| compound | system | method | remark | result |
|---|---|---|---|---|
| amorphous In-Ga-Zn oxide (In:Ga:Zn = 1:4:1) | O atom (bonded to 1 In and 2 Ga; 2.42 Å from the defect) at interstitial H (charge -1; as H on metal; nearest metals Ga at 1.7 Å, Ga at 1.8 Å, Ga at 2.7 Å, Ga at 2.9 Å and Zn at 3.2 Å) | LAK on r2SCAN geometries | such values missed their lab check; a learned potential made the glass; usually not the lowest form at this charge | ¹⁷O quadrupole coupling constant (C_Q) 3.56 MHz |
| a-In–Ga–Zn–O with cation ratio In:Ga:Zn = 3:1:2 | O atom (bonded to 2 In and 2 Zn; 3.68 Å from the defect) at interstitial H (charge -1; as a hydroxyl; nearest metals Ga at 2.3 Å, Zn at 2.5 Å, In at 2.6 Å, In at 2.8 Å and Zn at 2.8 Å) | r²SCAN | such values missed their lab check; a learned potential made the glass; it may ionize in a larger cell; metals trap two of the electrons, and in HSE06 such forms are almost never as stable as charge +1 | ¹⁷O quadrupole coupling constant (C_Q) 2.13 MHz; η (EFG) 0.46 |
| amorphous In-Zn mixed oxide with a molar In-to-Zn ratio of 5:1 | O atom (bonded to 2 In and 2 Zn at 1.93 to 2.49 Å), pristine structure from quench run 7 | LAK on r2SCAN geometries | such values missed their lab check; a learned potential made the glass | ¹⁷O quadrupole coupling constant (C_Q) -2.76 MHz |
| amorphous In-Ga-Zn oxide (In:Ga:Zn = 5:1:3) | O atom (bonded to 2 In and 2 Zn; 2.87 Å from the defect) at interstitial H (charge +1; as a hydroxyl; nearest metals Zn at 2.4 Å, Ga at 2.4 Å, In at 2.4 Å, In at 2.5 Å and Zn at 2.6 Å) | r²SCAN | such values missed their lab check; a learned potential made the glass | ¹⁷O quadrupole coupling constant (C_Q) -0.91 MHz; η (EFG) 0.35 |
| amorphous In2O3 | O atom (bonded to 3 In at 2.07 to 2.20 Å), defect-free, quenched sample 7 | LAK on r2SCAN geometries | such values missed their lab check; a learned potential made the glass | ¹⁷O quadrupole coupling constant (C_Q) 3.38 MHz |
| a-In–Ga–Zn–O with cation ratio In:Ga:Zn = 1:2:1 | O atom (bonded to 2 In and 1 Ga; to 1 In, 1 Ga and 1 Zn without the defect; 2.78 Å from the defect) at an O vacancy holding one H (charge +1; as H on metal; the missing O was bonded to 1 In and 2 Zn; nearest metals Zn at 1.9 Å, In at 1.9 Å, Zn at 1.9 Å, Ga at 3.5 Å and Ga at 3.7 Å) | r²SCAN | such values missed their lab check; a learned potential made the glass; includes a lasting rearrangement of the glass | ¹⁷O quadrupole coupling constant (C_Q) 4.54 MHz; η (EFG) 0.39 |
| amorphous In-Zn mixed oxide with a molar In-to-Zn ratio of 1:2 | O atom (bonded to 2 In and 2 Zn; 3.29 Å from the defect) at interstitial H (charge -1; as H on metal; nearest metals Zn at 1.6 Å, Zn at 1.7 Å, Zn at 3.2 Å, Zn at 3.2 Å and Zn at 3.2 Å) | r²SCAN | such values missed their lab check; a learned potential made the glass; usually not the lowest form at this charge | ¹⁷O quadrupole coupling constant (C_Q) 4.60 MHz; η (EFG) 0.21 |
| a-InGaZnO4 model prepared by cooling at 3 K/ps | O atom (bonded to 3 In and 1 Ga; 2.75 Å from the defect) at an O vacancy (charge +2; the missing O was bonded to 3 Ga; nearest metals Ga at 1.6 Å, Ga at 2.1 Å, Ga at 2.7 Å, Ga at 2.7 Å and In at 3.2 Å) | LAK on r2SCAN geometries | such values missed their lab check; a learned potential made the glass; includes a lasting rearrangement of the glass | ¹⁷O quadrupole coupling constant (C_Q) 2.77 MHz |
| amorphous In-Zn mixed oxide with a molar In-to-Zn ratio of 2:1 | O atom (bonded to 3 In; 2.93 Å from the defect) at an O vacancy holding one H (charge +1; as H on metal; the missing O was bonded to 2 In and 2 Zn; nearest metals Zn at 1.8 Å, Zn at 2.0 Å, In at 2.1 Å, In at 3.0 Å and In at 3.7 Å) | r²SCAN | such values missed their lab check; a learned potential made the glass; includes a lasting rearrangement of the glass | ¹⁷O quadrupole coupling constant (C_Q) 4.14 MHz; η (EFG) 0.73 |
| amorphous In-Ga-Zn oxide (In:Ga:Zn = 4:1:1) | O atom (bonded to 2 In and 1 Ga; 3.10 Å from the defect) at an O vacancy (charge 0; the missing O was bonded to 3 In and 1 Zn; nearest metals In at 1.9 Å, In at 2.2 Å, Zn at 2.5 Å, In at 2.6 Å and Ga at 3.2 Å) | HSE06 on r2SCAN geometries | such values missed their lab check; a learned potential made the glass | ¹⁷O quadrupole coupling constant (C_Q) 3.86 MHz |
| amorphous In-Ga mixed oxide with a molar In-to-Ga ratio of 1:5 | O atom (bonded to 1 In and 2 Ga; 3.64 Å from the defect) (the higher in coupling of 2 such) at interstitial H (charge -1; as a hydroxyl; nearest metals Ga at 2.2 Å, In at 2.6 Å, Ga at 2.8 Å, Ga at 2.8 Å and Ga at 3.1 Å) | r²SCAN | such values missed their lab check; a learned potential made the glass; metals trap two of the electrons, and in HSE06 such forms are almost never as stable as charge +1; includes a lasting rearrangement of the glass | ¹⁷O quadrupole coupling constant (C_Q) 6.54 MHz; η (EFG) 0.58 |
| a-In–Ga–Zn–O with cation ratio In:Ga:Zn = 2:3:1 | O atom (bonded to 1 In, 1 Ga and 2 Zn; 2.96 Å from the defect) at an O vacancy holding one H (charge +1; as H on metal; the missing O was bonded to 2 Ga and 1 Zn; nearest metals Ga at 1.7 Å, Ga at 1.7 Å, Zn at 2.6 Å, Ga at 3.5 Å and Zn at 3.5 Å) | LAK on r2SCAN geometries | such values missed their lab check; a learned potential made the glass; includes a lasting rearrangement of the glass; the sign means little, as η is near 1 | ¹⁷O quadrupole coupling constant (C_Q) -3.00 MHz |